strained cells' levels (r2SCAN, without spin-orbit coupling) predicts that GaGeAsTe (space group R3m) (temperature: 300, bands: hse06, carriers: electrons, doping: 19) has a conduction-band deformation potential of 3.3 eV.

HSE06 predicts that (NO2)NbF6 (space group Cmmm) has a theoretical band gap of 6.04 eV.

r2SCAN+U gives tristrontium tungstate (space group Pnma) a pressure coefficient of the highest zone-center phonon frequency of 5.96 cm⁻¹ per GPa, a −∂ln ω/∂ln V of the highest-frequency phonon at Γ of 0.75, a dω/dP of the highest Raman-active mode of 5.96 cm⁻¹ per GPa, a smallest zone-centre mode Grüneisen parameter γi (ω > 50 cm⁻¹) of -0.74, a bulk modulus K under hydrostatic loading of 101 GPa and a maximum zone-center phonon frequency without the nonanalytic correction of 804 cm-1.

r2SCAN+rVV10 predicts that ZrRuZnSn (space group F-43m) has a net magnetic moment μ of 0.00 μ_B/atom.

Ziman's formula (on r2SCAN's electron-phonon coupling, with PBEsol's spin-orbit correction) gives Hf3B2N2 (space group R-3m) (spin-orbit: if heavy) a r2SCAN phonon-limited temperature coefficient of resistivity α at room temperature with any correction for spin-orbit coupling of 0.448 % per K.

Experiment gives Ge0.5Si0.5 (alloy, amorphous) an optical gap of 1.45 eV (film, hydrogenated a-Si,Ge:H, about 50 at.% Ge, glow discharge, Tauc plot). HSE06 with spin-orbit coupling gives zinc-blende Ge0.5Si0.5 a theoretical band gap of 1.02 eV.

HSE06 predicts that KInSb3P (space group Pnma) has a theoretical minimum direct band gap of 0.92 eV.

r2SCAN gives Nb6InSn (space group Pm-3) a formation energy from the elements of -0.14 eV atom⁻¹.